Simulation summary

When TiN [Fm-3m] (on the lattice of ZrN) is calculated with DFT-PBEsol, the density of states within about 0.2 eV of the Fermi energy is 0.583 states/eV per atom, the average v_F is 5.509 10⁵ m/s, the arithmetic mean of the Voigt and Reuss shear moduli is 83.05 GPa, the VRH Young's modulus is 187.1 GPa, the c11 is 142.9 GPa and the c12 is 53.81 GPa. Experiment gives unstrained TiN (cubic, Fm-3m) a shear modulus of 192 GPa and a Young's modulus of 370 GPa.
We ran PET-OMat-S (machine-learned potential) on CdHgBe2Te4 [P3m1, No. 156] and found that its bulk modulus K is 42 GPa.